Calculated properties

DFT-HSE06 predicts that intermetallic Nb6V5Ni (Immm, no. 71) has a mean density of states in a window of roughly ±0.4 eV centred on EF of 0.852 states/eV per atom.
DFT-PBEsol predicts that the zinc hafnium selenide Zn2HfSe4 (I-42m, no. 121) has an E_f of -0.74 eV/atom.
HSE03 predicts that Mn2Ir2Co2GaSi (P-4m2, no. 115) has a calculated energy gap of 0.00 eV.
DFT-HSE06 gives Hg3MgS4 (Amm2) (+2.4% shear strain between [001] and [010]) a calculated direct band gap of 1.116 eV, a strain energy per atom of 1.234 meV atom⁻¹ and a τ_shear of 0.651 GPa.
DFT-PBEsol predicts that the niobium phosphide Nb4P5 (I4/m, no. 87) ((001) in-plane biaxial strain of -1%) has a volume per atom of 16.2 Å^3/atom.
DFT-r2SCAN gives BaCdGeS4 (P21/m, no. 11) a strong optical absorption onset E_onset at 10 μm⁻¹ of 3.563 eV, a reflectance at 589 nm of 18.61 %, a real part of the complex refractive index at 589 nm of 2.518, an absorption index k at 589 nm of 0.000, a real part of the complex refractive index at 193 nm of 2.261 and an absorption index k at 193 nm of 1.850.
DFT-r2SCAN gives CsRbO2 (C2) (C2 order with 62% unlike pairs) an E_f of -1.16 eV/atom.
DFT (LDA) gives the cesium vanadium chloride CsVCl3 (P63/mmc, no. 194) a net magnetization of 0.48 μB/atom.